compound; space group; method; result
Mg4AuSn; Pnma; r²SCAN; "mean atoms-in-molecules (AIM) basin volume for Mg 7.5 Å³; mean atoms-in-molecules (AIM) basin volume for Au 47.9 Å³; mean atoms-in-molecules (AIM) basin volume for Sn 49.1 Å³"
Ca3Pd2Sn7; Cmmm; r²SCAN; "450 nm reflectance 54 %; 550 nm reflectance 54 %; 633 nm reflectance 58 %; 650 nm reflectance 60 %"
Tl2NiCl2F2; C2/m; r²SCAN+U+rVV10 shifted to the HSE06 gap; "refractive index in the long-wavelength limit 1.98; ion-clamped dielectric constant 3.92; refractive index at a wavelength of 589 nm 2.04; optical anisotropy Δn in the long-wavelength limit 0.059; birefringence (λ = 589 nm) 0.072; Abbe coefficient 24"
Mg3Pt2Au; P4/mmm; r²SCAN; "Drude plasma frequency 6.70 eV; Fermi velocity vF (rms) 10.8 ×10⁵ m/s; product of electrical resistivity ρ and carrier mean free path λ 12.4 ×10⁻¹⁶ Ω m²; ωp,min 6.22 eV; largest intraband plasma frequency 7.58 eV; ρ × λ (best axis) 10.4 ×10⁻¹⁶ Ω m²"